Simulation summary

compound, symmetry, case, theory, remark, result
bare Cu(111) surface, -, "reaction Hf(OiPr)4 → Hf(OiPr)3* + OiPr* (Hf(OiPr)4 = tetraisopropoxohafnium) at a full inhibitor layer of aniline (bound by aniline → C6H6N* + ½ H2; 5.4 per nm²), less one molecule per cell,, 1.48 nm² periodic slab, gas held at 10 Pa", transition-state theory on optB88-vdW//r²SCAN+rVV10, "not checked against measurements; from a constrained structure, not a true saddle; the final products' energy is unknown; with estimated vibrations", "log10 of the net rate per site in s⁻¹, ignoring competing reactions (150 °C) -30.5; log10 of the net rate per site in s⁻¹, ignoring competing reactions (250 °C) -25.5; log10 of the net rate per site in s⁻¹, ignoring competing reactions (350 °C) -22.0"
amorphous SiO2 with 4.1 OH per nm², -, "reaction O-H* + SiMe2(nOct)(NMe2) → O-SiMe2(nOct)* + HNMe2 (SiMe2(nOct)(NMe2) = (dimethylamino)dimethyl(octyl)silane), 2.90 nm² cell, gas at 10 Pa", transition-state theory on ωB97M-V//r²SCAN+rVV10, r2SCAN+rVV10 missed its lab check on sticking probabilities; a lower path may exist; crowded by its periodic images; no saddle was found; one patch of a glass that a learned potential made; the slab has a lower form, "log10 of the net rate per site in s⁻¹, ignoring competing reactions (150 °C) 3.1; log10 of the net rate per site in s⁻¹, ignoring competing reactions (250 °C) 1.9; log10 of the net rate per site in s⁻¹, ignoring competing reactions (350 °C) 1.0; log10 of the net rate per site in s⁻¹, ignoring competing reactions (450 °C) 0.4"
wurtzite AlN with 33.3% In on the cation sublattice, -, "(0001) epitaxial film, +3% biaxial strain, alloy modeled by one Al32In16N48 SQS", r²SCAN+rVV10, this method missed its lab check, electromechanical coupling kt² 11.8 %
"hydroxylated ZrO2(-111) in the monoclinic phase, with 4.5 bridging OH/nm²", -, "reaction [C5H7O2]* + MoO2Cl2 → Cl* + [C5H7O2]MoO2Cl* at a full inhibitor layer of acetylacetone (enol) (bound by Hacac + OH* → C5H7O2* + H2O; 3.0 per nm²), lateral cell area: 1.33 nm²", r²SCAN+rVV10, an unconfirmed saddle, reacting Mo-O distance at the transition state 2.06 Å; reacting Cl-Zr distance at the transition state 2.51 Å; reacting Mo-Cl distance at the transition state 2.81 Å; reacting O-Zr distance at the transition state 3.94 Å
beta-Si3N4, -, O_i, r²SCAN with HSE06 band edges, a lower state may be missing; a charge may not be stable; the carriers may be the host's own; the host's gap may be too narrow, transition level above valence band (+1/0) 0.11 eV; transition level below conduction band (+1/0) 5.66 eV
RuTi, Pm-3m, "Al_Ti, chemical potentials bounded by the elemental phases or spontaneous vacancy formation, competing compounds not considered", PBEsol on r²SCAN geometries, not checked against measurements, "solution energy (Ru-rich, Al from bulk Al) -1.89 eV; solution energy (Ti-rich, Al from bulk Al) -0.38 eV"
otherwise Cl-covered Si(001)-2×1 with rebonded SB steps, -, "reaction Cl* + H* → HCl(g) (recombinative desorption) at two neighbouring rebonded atoms at a step's foot (Si-Cl and Ge-H), 4.73 nm² cell", rev-vdW-DF2//r²SCAN+rVV10, not checked against measurements, "reaction energy (to the separated products) 2.69 eV; reaction energy (to the adsorbed products, before desorption) 1.98 eV; desorption energy of the gaseous product 0.70 eV"
a regular Si-O bond near the interface of orthorhombic Hf0.5Zr0.5O2(100) on amorphous SiO2, -, "0.6 Å into the amorphous SiO2 from interface 1, total charge 0, reaction: among the atoms of Si-O + HF, a step that breaks Hf-O, Hf-O, Si-O, Si-F and O-H and forms Hf-O, Hf-O, Si-F, Si-O and O-H", DFT-r2SCAN, "one path at one site in one model; a more direct path may be much lower; may include a change elsewhere in the stack; more than one step, with one saddle converged; not checked against measurements", forward barrier 2.10 eV; reverse barrier 0.16 eV
neutral Mg atom interacting with a neutral Fe atom in vacuum, -, "lowest electronic state found, relative to the separated-atom limit", scalar-relativistic MP2, "not checked against measurements; less sure, as one determinant describes the pair poorly", interaction energy (1.2 Å apart) 23.10 eV
"wurtzite AlN doped with Y (8.33% of all cation sites), with the dopants restricted to alternating c-planes", -, "variable-cell relaxation to zero stress, Al44Y4N48 supercell", DFT-r2SCAN, -, longitudinal sound speed along c at open circuit 10.25 km/s
MoCl4* → MoCl3* + Cl* on Mo(110) precovered with 14.3 Zn/nm², -, simulation cell of 1.12 nm² in the surface plane, optB88-vdW//rev-vdW-DF2, the same calculation in rev-vdW-DF2 missed its lab check on clean surfaces' barriers, "activation barrier from the adsorbed reactant 0.61 eV; energy of the transition state relative to the gas-phase reactant -1.64 eV; energy of the transition state less that on the clean surface, both relative to the gas 3.84 eV"
amorphous In-Ga-Zn-O (In:Ga:Zn = 10:1:1), -, "O atom (neighbours In at 2.11 Å (which has 3 O), In at 2.19 Å (6 O), In at 2.21 Å (6 O), In at 2.33 Å (6 O); 3.4 Å from the defect) at an O vacancy (charge +1; the missing O was bonded to 3 In and 1 Zn; nearest metals In at 2.2 Å, In at 2.2 Å, Zn at 2.7 Å, In at 2.8 Å and Zn at 3.7 Å)", LAK on r²SCAN geometries, a learned potential made the glass; this form is never the stable one in HSE06, net s spin on the atom (in its PAW sphere) 0.004 electrons; net p spin on the atom (in its PAW sphere) 0.054 electrons
gaseous HN(CH3)2, -, -, ωB97X-D3(BJ), -, dipole moment 1.07 D
gaseous Ag(NH3)⁺, -, "singlet, cation of: amminesilver", ωB97X-D3(BJ), -, Ag-N distance 2.198 Å
amorphous In-Ga-Zn-O (In:Ga:Zn = 4:1:1), -, "Zn atom (bonded to 5 O; 2.69 Å from the defect) at an O vacancy (charge 0; the missing O was bonded to 3 In and 1 Zn; nearest metals In at 1.9 Å, In at 2.0 Å, In at 2.4 Å, Zn at 2.7 Å and Ga at 3.6 Å)", HSE06 on r²SCAN geometries, such values missed their lab check; a learned potential made the glass; it may ionize in a larger cell, quadrupole coupling C_Q of ⁶⁷Zn -25.3 MHz
diamond cubic Si, -, "Te_Si, net magnetization 0 μB (q = +2), 1 μB (q = +1)", DD-r²SCAN, such values missed their lab check, vertical emission energy if radiative (electron capture at charge +2) 0.45 eV; vertical photoionization energy (electron release from charge +1) 0.51 eV; vertical emission energy if radiative (hole capture at charge +1) 0.64 eV; vertical photoionization energy (hole release from charge +2) 0.70 eV
gas-phase dissociation ZrCl4(SMe2) → ZrCl4 + Me2S, -, -, B2GP-PLYP-D3(BJ)//ωB97X-D3(BJ), not checked against measurements, bond dissociation energy at 0 K 0.88 eV
gaseous ZnF2⁻, -, "doublet, anion of: zinc difluoride", ωB97X-D3(BJ), -, Zn-F distance (center to ligand) 1.882 Å; F-Zn-F angle 119 degrees
formation of cyclo[C(CHCH)CH(O)CHCHCHCH]* and H* from cyclo[C(CH2CH)CH(O)CHCHCHCH]* on the Ru(10-11) facet, -, -, rev-vdW-DF2, this method missed its lab check, activation barrier from the adsorbed reactant 0.31 eV
boron interstitial in amorphous W2N, -, "relaxed from the largest voids, site-averaged", DFT-r2SCAN, a learned potential made the glass, Bader charge of B (at the easiest hop's saddle) 0.55 e; Bader volume of B (at the easiest hop's saddle) 6.7 Å³; magnetic moment of B (at the easiest hop's saddle) 0.0 μB; distance from B to its nearest atom (at the easiest hop's saddle) 1.53 Å
bare W(100) surface, -, "one impact of a neutral 25 eV He atom, incident along the normal, on a line that passes 0.46 Å from W at the top and 1.80 Å from W 1.5 Å below the top, slab at 0 K", r²SCAN molecular dynamics, "not checked against measurements; the error in the total energy is over a tenth of the energy lost; one trajectory, not a mean", kinetic energy of the reflected He 23.66 eV; share of its energy that the reflected He keeps 94.6 %
"SiH2* ⟶ SiH* + H* at the Si-terminated (011) facet of RhSi (MnP structure type, lattice constants b < a < c)", -, -, rev-vdW-DF2, this method missed its lab check; the saddle has no imaginary mode on a rigid slab, activation barrier from the adsorbed reactant 0.46 eV
bare Ru(0001) as against amorphous HfO2 with 6.7 × 10¹⁴ OH/cm², -, "initial uptake of (cyclopentadienyl)tris(dimethylamido)hafnium with no inhibitor, p_precursor = 10 Pa", transition-state theory on optB88-vdW//r²SCAN+rVV10 (no better than guessing on published processes), "r2SCAN+rVV10 missed its lab check on sticking probabilities; first steps on ideal surfaces, not a film's selectivity; one patch of a glass that a learned potential made; this approach missed its lab check on selectivity; uptake on Ru(0001) may be too high", log10 of the uptake rate on Ru(0001) over that on HfO2 (150 °C) 0.0; log10 of the uptake rate on Ru(0001) over that on HfO2 (250 °C) 0.0; log10 of the uptake rate on Ru(0001) over that on HfO2 (350 °C) 0.0
F atom loss from gaseous TiF2(NH2) to form TiF(NH2), -, -, B2GP-PLYP-D3(BJ)//ωB97X-D3(BJ), not checked against measurements, bond dissociation energy at 0 K 6.48 eV
IrSi, Pnma, "single Si self-diffusion hop by the vacancy mechanism, hop length 3.62 Å, hop vector (-0.5, 0, 0.37) in units of the lattice vectors a, b, c", PBEsol + a wind-force scattering model, "the same calculation in r2SCAN missed its lab check; the crystal distorts easily, so it may depend on the cell; may depend on the cell's size; its sign is often wrong in transition metals", "electron-wind coefficient K, the wind's effective charge times the resistivity (negative if pushed along the electron flow) (current along the jump) 177 μΩ cm"
wurtzite AlN co-doped with Mg on 8.33% of cation sites and O on 8.33% of anion sites, -, "zero stress, one Al44Mg4N44O4 special quasirandom structure (SQS)", DFT (LDA), -, static permittivity perpendicular to c (at fixed strain) 7.95; static permittivity along c (at fixed strain) 9.63
t-phase ZrO2 (space group P42/nmc) with 6.25 cation% C, -, "zero stress, one Zr30C2O64 special quasirandom structure (SQS)", r²SCAN+rVV10, "this method missed its lab check; the tetragonal cell is distorted, and is tetragonal only on average", energy relative to the polar Pca21 phase 7.8 meV per formula unit
gaseous PbBr2, -, -, ωB97M-V//PBE0-D3(BJ), -, ground-state spin multiplicity 1
Si substituting for Co at the coincidence interface of B20 CoSi(001) with TiN(001), -, "one antisite in an interface area of 0.77 nm², surface-cell ratio 4:9, relative rotation 0°, mismatch accommodated in TiN (-2.4%, -2.4%)", DFT-PBEsol, "the same calculation in r2SCAN missed its lab check; an idealized interface, with no sites tried inside the TiN; the interface was relaxed in a higher electronic state", Rice-Wang change in the work of separation per antisite atom (negative if embrittling) (antisite atom on the CoSi fracture surface) -0.53 eV
cluster of 2 W atoms on a MoTe2 monolayer, -, -, r²SCAN+rVV10, "this method missed its lab check; reactions weren't searched for, so a lower one may exist", "energy of a form that breaks surface bonds, relative to the lowest intact form -7.16 eV"
tetragonal P42/nmc HfO2 with In substituting 6.25% of the cation sites and charge-compensating vacancies on 1.56% of the O sites, -, "Hf30In2O63 SQS supercell, one configuration, matched to the polar phase's (111) plane at -2% biaxial strain, own lowest-energy orientation", DFT-PBEsol, "the same calculation in r2SCAN+rVV10 missed its lab check; the tetragonal cell is distorted, and is tetragonal only on average", "mean static permittivity (at fixed strain) 22.6; static permittivity normal to the film (at fixed strain, with its fourfold axis at about 55° to the film's normal) 18.0; lowest principal static permittivity (at fixed strain) 16.7; middle principal static permittivity (at fixed strain) 20.1; highest principal static permittivity (at fixed strain) 31.0"
m-HfO2, -, "Ni_i, charge +1, spin 1/2, about Ci symmetry, nucleus: O with 1 Ni at 1.99 Å and 3 Hf at 2.11 to 2.16 Å, 1.99 Å from the atom with the most spin, mean of 2 alike", DFT-HSE06, -, net p spin on the atom (in its PAW sphere) 0.028 electrons